First-principles data

Ba3Nb2O2(PO4)4 in P-1, (001) facet by r²SCAN+rVV10 => E_vac − E_VBM 6.60 eV